Computed values

Hf3PtCu2Zn3 in P-62m by GAM => density of electronic states g(E) within roughly 0.2 eV on either side of the Fermi level 0.952 states/eV per atom
LiBaGaP$_{2}$ in C2/m, #12, (100) facet, 16.2 Å thick by HSE06 hybrid DFT => ionization potential 3.65 eV
Fe$_{3}$Ga, film with its surfaces parallel to the (10$\bar{1}$0) planes, approx. thickness 13 Å, Ti instead of the outermost Fe by r2SCAN meta-GGA (remark: doubtful) => WF 3.78 eV
Ti$_{3}$RhZn$_{2}$ in P4mm, #99, neutral C$_{\mathrm{i}}$ center, 24-atom supercell, elemental reference states by MACE-MPA-0 (machine-learned potential) => formation enthalpy -0.40 eV
Cr$_{2}$FeGaN in P4/mmm, #123, neutral Va$_{\mathrm{Fe}}$ center, 30-atom supercell, elemental reference states by HSE06 hybrid DFT (remark: doubtful: it includes the strain energy of another functional's geometry) => formation enthalpy 0.03 eV
VW$_{5}$Mo$_{6}$ in Immm, #71, neutral Va$_{\mathrm{Mo}}$ center (next to 1 V and 7 W), 24-atom supercell, elemental reference states by r2SCAN meta-GGA => formation enthalpy 3.80 eV
Ga$_{2}$AlP$_{3}$ in C2, #5, (100) facet, 17.3 Å thick by r²SCAN+D4 => electron affinity 4.22 eV
RbScO2 in I-42d, (110) surface, 4.2 Å film by r2SCAN meta-GGA => ionization potential 4.38 eV
SrCaY4O8 in Amm2 by SevenNet-0 (machine-learned potential) => bulk modulus B$_{0}$ 110 GPa
Bi5SbTe4S5 in Cm by MACE-MPA-0+D3(BJ) (machine-learned potential) => bulk modulus B$_{0}$ 34 GPa
Fe2PtNi5 in Pbam by DFT (PBEsol) => ΔE$_{f}$ -0.11 eV/atom
Ba$_{2}$Rh in P$\bar{3}$m1, #164 by r2SCAN meta-GGA => unit cell dimension a 4.539 Å, unit-cell parameter c 21.60 Å
SrNi$_{4}$P$_{2}$ in P4$_{2}$/mnm, #136, (001) facet, 5.2 Å thick by HSE06 hybrid DFT => calculated bandgap energy 0.00 eV
MoPt$_{2}$Cu in P4/mmm, #123 by r2SCAN meta-GGA => unit cell dimension a 2.762 Å, unit-cell parameter c 7.491 Å, density ρ 15.97 g/cc, mean NN distance 2.688 Å, minimum distance between any two atoms 2.670 Å
Hf$_{2}$ZrIn$_{3}$ in Cmmm, #65, (010) facet, 6.6 Å thick by optB88-vdW => WF 4.14 eV
Ru6Co6Cu3Ni in Fmm2 by HSE06 hybrid DFT (remark: doubtful: it includes the strain energy of another functional's geometry) => ΔE$_{f}$ 0.17 eV/atom
Cu2SnSSe2 in Cmc21, (110) surface, 11.8 Å film by optPBE-vdW => calculated direct gap E$_{g}$,dir 0.254 eV
SrPd$_{4}$Si$_{2}$ in P4$_{2}$/mnm, #136, neutral Sr$_{\mathrm{i}}$ center, 28 atoms per supercell by DFT (PBEsol) (remark: doubtful: the cell, or its vacuum, may be too small for this result) => density of electronic states g(E) within roughly 0.4 eV on either side of the Fermi level 0.390 states/eV per atom
RbCdIrCl$_{6}$ in P312, #149, (11$\bar{2}$0) facet, 6.5 Å thick by TASK => electron affinity 4.92 eV
TaSe$_{2}$ (tantalum diselenide) in R$\bar{3}$m, #166, ultrathin sheet, layer number N = 1 by optB88-vdW => ΔE$_{f}$ -0.69 eV/atom
MgScGa in F$\bar{4}$3m, #216 by N12-SX (remark: doubtful: the gap is so narrow that the bands may be crossed or inverted) => calculated direct gap E$_{g}$,dir 0.391 eV
Na$_{2}$Ba$_{2}$UO$_{2}$S$_{4}$ in P$\bar{1}$, #2, Cl$_{\mathrm{O}}$ center, 1/6 substitution by DFT (PBEsol) => unit cell dimension a 6.445 Å, unit-cell edge length b 6.801 Å, unit-cell parameter c 6.830 Å, average distance from the impurity site to its closest neighbour 2.493 Å, relative change in volume per atom 3.233 %
Mg12CSe11 in Cc, middle pair by PET-OMat-S (machine-learned potential) => pair interaction energy (negative = attractive) 0.587 eV
MgB$_{4}$ (magnesium tetraboride) in Pnma, #62, Au$_{\mathrm{B}}$ center (6-fold site), 1/32 substitution by r2SCAN meta-GGA => unit cell dimension a 5.547 Å, unit-cell edge length b 4.411 Å, unit-cell parameter c 7.656 Å, average bond length at the dopant site (6 nearest neighbors) 2.211 Å, relative change in volume per atom 5.267 %
Na2UO4 in Pbam by r²SCAN+D3(BJ) => calculated direct gap E$_{g}$,dir 2.151 eV
Mo$_{5}$Ag$_{2}$ in I4/mmm, #139, In$_{\mathrm{Ag}}$ center, 1/10 substitution by r2SCAN meta-GGA => energy of substitution -0.98 eV
Ti$_{2}$RuSi$_{2}$ in P4/mbm, #127, (100) facet, 12.3 Å thick by DFT-LDA => density of electronic states g(E) within roughly 0.2 eV on either side of the Fermi level 0.712 states/eV per atom
MgZn$_{2}$S$_{3}$ in I$\bar{4}$m2, #119, neutral Va$_{\mathrm{Mg}}$ center, 30 atoms per supercell by AK13 => net spin magnetisation per cell 2 μ_B, highest spin moment of any atom 0.252 μ_B
Mg$_{5}$ZnO$_{6}$ in P$\bar{4}$m2, #115, (110) facet, 7.9 Å thick by HSE06 hybrid DFT => surface energy 1.04 J/m²
PbSn$_{3}$Te$_{4}$ in Cmmm, #65, neutral Te$_{\mathrm{Sn}}$ center (site 2 of 2), 32-atom supercell, elemental reference states by optB86b-vdW (remark: doubtful: it includes the strain energy of another functional's geometry) => formation enthalpy 1.44 eV
CdZn$_{2}$SeTe$_{2}$ in I$\bar{4}$m2, #119, (100) facet, 6.4 Å thick by HSE06 hybrid DFT => calculated bandgap energy 2.11 eV
CaCu$_{3}$Se$_{3}$ in R$\bar{3}$, #148 by DFT-LDA => density of electronic states g(E) within roughly 0.4 eV on either side of the Fermi level 0.607 states/eV per atom